According to DD-r2SCAN, a P atom occupying a S lattice site (P_S) in sphalerite (zinc sulfide) (in its lowest form at each charge) (remark: not checked against measurements) has a relaxation volume (charge 0) of 3.3 Å³, a slope of the formation energy with tensile biaxial strain in the (001) plane (charge 0) of -13 meV/%, a slope of the formation energy with tensile strain under uniaxial stress along [110] (charge 0, minimum over orientations) of -21 meV/% and a slope of the formation energy with tensile strain under uniaxial stress along [110] (charge 0, maximum over orientations) of 7 meV/%.
At the PBEsol at r2SCAN's lattice level, In on Hf's site next to N on O's site in monoclinic HfO2 (P21/c) (charge +1, at a 3-fold site of O, C1 symmetry) shows a bond length N-O (at the defect) of 1.394 Å.
According to HSE06 on r2SCAN+rVV10 geometries, Pca2₁ HfO₂ with 6.25% B on cation sites, compensated by vacancies on 1.56% of O sites (stress-free, one quasi-random Hf30B2O63 cell, uniform polarization reversal with the polar and spacer layers swapping roles) (remark: not checked against measurements; the band's highest image may be no saddle; may be too low, as this method's own top may lie elsewhere; another path to the same state is lower) has a switching barrier of 48.5 meV per formula unit.
At the r²SCAN level, an O vacancy (charge +1; the missing O was bonded to 2 In and 1 Ga; nearest metals Ga at 1.8 Å, In at 2.4 Å, In at 3.0 Å, Zn at 3.1 Å and In at 3.4 Å) in low-density a-InGaZnO₄ model with ρ = 5.53 g·cm⁻³ (remark: not checked against measurements; a learned potential made the glass; it may ionize in a larger cell; this form is never the stable one in HSE06) shows a standard deviation of the whole ESR pattern from In, Ga and H hyperfine splittings of 100.1 mT, a standard deviation of the whole ESR pattern from In, Ga and H hyperfine splittings (without the nucleus that adds most) of 37.3 mT and a participation ratio of the spin (as a share of a cell of about 170 atoms) of 0.034.
According to r2SCAN-D4//ωB97X-D3(BJ), the gas-phase dissociative ionization e⁻ + WFCl2 → WCl2 + F⁺ + 2 e⁻ (remark: not checked against measurements; a ground state's spin is unsure) has a thermochemical threshold energy at 0 K of 23.33 eV.
At the dielectric-dependent range-separated hybrid r2SCAN level, the Cl adatom on free-standing monolayer SnSe (puckered) shows a most stable charge with Fermi level in mid gap of -1 e, a highest stable charge of 1 e and a lowest stable charge of -1 e.
At the r2SCAN ΔSCF on HSE06 geometries level, a Si atom (bonded to 3 O at 1.62 to 1.64 Å and 1 C at 1.87 Å; 3.2 Å from the defect's centre; 1.2 Å into the amorphous SiO2 from the interface at the C face (000-1) of 4H-SiC) at interstitial H (charge 0; spin moment 1 μB; 0.3 Å into the amorphous SiO2 from the interface at the C face (000-1) of 4H-SiC) in a stack of SiO₂ on 4H-SiC(0001) and (000-1) (remark: atoms' shifts narrowly missed their lab check; one small model of the interface; the mean of any spin-split line; the frozen core made Si's shifts 12% too large in test molecules; includes this model's interface dipole) shows a core-level Si 2p binding-energy shift (relative to the mean line inside the 4H-SiC without the defect) of 1.88 eV.
At the LAK on r2SCAN geometries level, an O atom (bonded to 1 In and 2 Ga; 3.42 Å from the defect) at interstitial H (charge -1; as H on metal; nearest metals Ga at 1.6 Å, Ga at 2.6 Å, Ga at 3.1 Å, Ga at 3.2 Å and Ga at 3.3 Å) in amorphous ternary oxide containing indium and gallium in a mole ratio of 1 to 5 (remark: such values missed their lab check; a learned potential made the glass; usually not the lowest form at this charge) shows a quadrupole coupling C_Q of ¹⁷O of 6.51 MHz.
According to r²SCAN, an ordered alloy with P on 1 of 8 N sites in AlN (P63mc) (wurtzite structure, neutral Al8N7P cell of symmetry P3m1, in tension along [0001], other stresses relaxed) (remark: on a k-mesh that may miss the band edges) has a theoretical band gap (from the highest filled to the lowest empty level, so zero if the guest adds carriers, at 11.2% tensile strain) of 1.92 eV, a theoretical band gap (from the highest filled to the lowest empty level, so zero if the guest adds carriers, at 11.9% tensile strain) of 1.86 eV and a theoretical band gap (from the highest filled to the lowest empty level, so zero if the guest adds carriers, at 12.5% tensile strain) of 1.80 eV.
According to r2SCAN+rVV10, monoclinic (P21/c) Hf0.5Zr0.5O2 with Mg on 3.12% of the cation sites, compensating vacancies on 1.56% of the O sites and uncompensated vacancies on 3.12% of the O sites (stress-free, one quasi-random Zr16Hf15MgO61 cell) has a monoclinic angle of 99.1 degrees and a volume per cation site of 34.51 Å³.
According to r2SCAN + Landauer transport, the Σ21 (111) twist grain boundary in fcc Rh (remark: this method missed its lab check) has a specific resistance of 0.281 fΩ m², a mean electron reflection probability of 38.4 % and a Landauer conductance per area of 1.364 ×10¹⁵ S/m².
At the ωB97M-V/SMD//B3LYP-D4 level, aqueous V-O scission with F⁻ as the etching species (VO(OH)₂-OVO(OH)₂ cluster for V₂O₅) (3 further explicit waters, etchant at 1 mol/L, a path on which the metal first binds the new group) (remark: this method missed its lab check; in ωB97M-V/SMD it lies below a neighboring minimum, so is no barrier from that side; includes the metal's uptake of water; the metal may hold too few waters; forms with a further bridge, which can be much lower, were left out) shows a Gibbs energy of the second transition state relative to the separated reactants (2 H transfers, 25 °C) of 3.0 kJ/mol.
At the transition-state theory on rev-vdW-DF2//r2SCAN+rVV10 (no better than guessing on published processes) level, the initial uptake of (cyclopentadienyl)tris(dimethylamido)hafnium after the inhibitor trimethylamine (100 Pa; a layer with a one-molecule gap in each cell wherever it stays) on clean Ru(0001) surface versus an a-HfO₂ surface with 6.7 OH groups per nm² (precursor at 10 Pa) (remark: this method missed its lab check on sticking probabilities; first steps on ideal surfaces, not a film's selectivity; one patch of a glass that a learned potential made; this approach missed its lab check on selectivity; uptake on Ru(0001) may be too high) shows a log10 of the uptake rate on Ru(0001) over that on HfO2 (150 °C) of -5.7, a log10 of the uptake rate on Ru(0001) over that on HfO2 (250 °C) of -6.7 and a log10 of the uptake rate on Ru(0001) over that on HfO2 (350 °C) of -7.0.
At the optB88-vdW//rev-vdW-DF2 level, the reaction MoO2(NH2)Cl* + H* → MoO2(NH2)* + HCl* on Mo/N-terminated β-Mo2N(001) (remark: this method puts whole depositions too far uphill) shows a reaction energy (each species adsorbed separately) of 2.40 eV.
At the B3LYP-D4/C-PCM level, the first transition state in the aqueous cleavage of the Si-O bond of Si(CH=CH2)(OH)2-OSiH3 (a cluster model of a low-k film or a silane's monolayer) by OH⁻ (3 further explicit waters, etchant at 1 mol/L, associative path; at this point: Si-O forms) shows a Si-O distance (bond to the leaving group) of 1.687 Å, a magnitude of the imaginary frequency of 177 cm-1, a Si-O distance (forming bond) of 2.352 Å and an angle between the forming bond and the bond to the leaving group of 173 degrees.
According to PBEsol at r2SCAN's lattice, Mo on In's site next to interstitial O in bixbyite In2O3 (Ia-3) (charge +3, C1 symmetry) (remark: the defect has a further local mode, which wasn't calculated) has a bond length O-O (at the defect) of 1.440 Å.
At the r2SCAN+rVV10//rev-vdW-DF2 level, atomic C on F-precovered Ru(0001) (11.8 F/nm²) (1.02 nm² cell) (remark: the same calculation in rev-vdW-DF2 missed its lab check on clean surfaces) shows a formation energy (against CH4(g) and H2(g)) of 2.72 eV and a change in adsorption energy from the clean surface (positive if weaker) of 1.59 eV.
According to r²SCAN, an extra Sn atom in organosilicate glass (SiCOH) with two methyl groups to three Si (charge +2, mean over cells' lowest sites) (remark: this method missed its lab check; the glass is a bond-switching model) has a distance from Sn to its nearest atom of 2.30 Å.
At the r²SCAN level, an In atom (bonded to 5 O; 2.89 Å from the defect) at an O vacancy holding one H (charge +1; as H on metal; the missing O was bonded to 1 In, 1 Ga and 2 Zn; nearest metals Zn at 2.0 Å, Zn at 2.0 Å, Ga at 2.2 Å, In at 2.9 Å and Zn at 3.1 Å) in a-In–Ga–Zn–O with cation ratio In:Ga:Zn = 2:1:2 (remark: not checked against measurements; a learned potential made the glass; includes a lasting rearrangement of the glass; without the cell's charged background, about 0.2 eV higher per unit of positive charge; with the core hole its sign may differ) shows an initial-state In 1s binding-energy shift (relative to its element's mean in the defect-free film) of 0.17 eV and an initial-state In 1s binding-energy shift (relative to the same atom without the defect) of -0.05 eV.
According to PBE0-D3(BJ)//ωB97X-D3(BJ), the gas-phase dissociative ionization e⁻ + MgCp(NCO) → Mg(NCO)⁺ + Cp + 2 e⁻ (remark: not checked against measurements) has a thermochemical threshold energy at 0 K of 11.37 eV.
According to r2SCAN+rVV10, one Ag atom on a free-standing 1H-WSe₂ sheet with an O impurity on one Se site of the upper surface (where it lands from above) has a Bader charge of Ag of 0.20 e, a Hirshfeld moment of Ag of 0.55 μB, a net spin moment of 1 μB, a shortest Ag-O distance of 2.46 Å and a shortest Ag-Se distance of 3.01 Å.
According to ωB97M-V with measured sublimation enthalpies, the reaction Mo(CH2CHCHCH2)3(g) + 3/2 (CH3)2NNH2(g) → Mo(s) + 3/2 CH3NCH2(g) + 21/4 C2H4(g) + 3/2 HCN(g) (remark: this method missed its lab check) has a reaction enthalpy at 298 K of 0.86 eV.
At the ωB97M-V//ωB97X-D3(BJ) level, the gas-phase ion-pair formation e⁻ + SnMeBr2 → SnBr2⁻ + CH3⁺ + e⁻ (remark: not checked against measurements) shows a thermochemical threshold energy at 0 K of 9.03 eV.
At the LAK + a Boltzmann-Landauer line model level, a polycrystalline C11b WSi2 interconnect line with a 1 nm nonconducting liner (trench twice as deep as wide, 295 K, diffuse walls, grains as long as the conductor is wide) (remark: not checked against measurements; some of the line model's inputs missed their lab checks; the grain boundaries' resistance may depend on the cell; the grain boundaries' resistance may not be converged; another form of a grain boundary would change it) shows a resistance per length (8 nm wide trench) of 42900 Ω/μm, a resistance per length (10 nm wide trench) of 19300 Ω/μm, a resistance per length (15 nm wide trench) of 4920 Ω/μm, a resistance per length (20 nm wide trench) of 1950 Ω/μm, a resistance per length (50 nm wide trench) of 122 Ω/μm and a resistance per length (12 nm wide trench) of 10300 Ω/μm.
According to r²SCAN, interstitial H near the interface of Al2O3 on 4H-SiC(0001) (5.2 Å into the 4H-SiC from interface 1, the Si face, (0001), of 4H-SiC against Al2O3, bonded to 1 C + 1 Si at charge +1, bonded to 4 Si at charge -1) (remark: one site in one model; a metastable level in HSE06; the same calculation in HSE06 missed its lab check) has a transition level above valence band of 4H-SiC (+1/0) of 2.00 eV and a transition level above valence band of 4H-SiC (0/-1) of 0.76 eV.
At the r2SCAN+rVV10//rev-vdW-DF2 level, Co(CO)₂(NO)* → Co(CO)₂* + NO* on Al/Co-terminated CoAl(110) (remark: this method puts whole depositions too far uphill; the energy of spin polarization is rev-vdW-DF2's; the slab's lower magnetic state isn't used) shows a reaction energy (each species adsorbed separately) of -0.13 eV.
At the r²SCAN level, a Ga atom (neighbours O at 1.84, 1.88, 1.99 and 2.22 Å; nearest metal Ga at 2.82 Å; 1.76 Å from the defect) at an O vacancy (charge +1; the missing O was bonded to 3 Ga; nearest metals Ga at 1.6 Å, Ga at 1.8 Å, Ga at 2.4 Å, Ga at 3.6 Å and Ga at 3.7 Å) in a-In–Ga–Zn–O with cation ratio In:Ga:Zn = 1:4:1 (remark: a learned potential made the glass; this form is never the stable one in HSE06) shows a net s spin on the atom (in its PAW sphere) of 0.042 electrons, a net p spin on the atom (in its PAW sphere) of 0.065 electrons and a net d spin on the atom (in its PAW sphere) of 0.017 electrons.
At the PBEsol ΔSCF on r2SCAN geometries level, a N atom occupying a Se lattice site adjacent to a H interstitial defect (N_Se–Hᵢ) in 2H-tungsten diselenide (2H polytype, at the measured lattice, charge 0, atom: W with 1 N at 2.10 Å and 5 Se at 2.53 Å, 2.1 Å from the defect) (remark: such values missed their lab check, which had only other elements) shows a core-level W 4f binding-energy shift (relative to the perfect crystal) of 0.11 eV.
At the RPBE//rev-vdW-DF2 level, CHNH* → CH* + NH* on N/Ti-terminated TiN(100) shows an activation barrier from the adsorbed reactant of 1.81 eV.
According to r²SCAN, iridium on a zirconium site at an I2-type (0001) stacking fault in hexagonal Zr (zirconium) (P6₃/mmc) (remark: this method missed its lab check; the reference site may not be converged; a lower structure may be missing) has a change in the fault energy per 1% of sites (estimated for a dilute random solution) of -23.0 mJ/m².
According to scalar-relativistic LDA, an isolated system of one neutral chromium atom and one neutral germanium atom (lowest electronic state found, classical scattering by the repulsive part of the potential, by centre-of-mass energy) (remark: not checked against measurements) has a momentum-transfer cross section (at 100 eV) of 3.61 Å², a momentum-transfer cross section (at 300 eV) of 2.21 Å², a momentum-transfer cross section (at 1000 eV) of 1.13 Å² and a momentum-transfer cross section (at 3000 eV) of 0.579 Å².
At the ωB97M-V//ωB97X-D3(BJ) level, the gas-phase dissociative electron attachment e⁻ + W(vinyl)Cl5 → WCl5⁻ + C2H3 (remark: not checked against measurements; far from the other functionals) shows a thermochemical threshold energy at 0 K of -2.35 eV.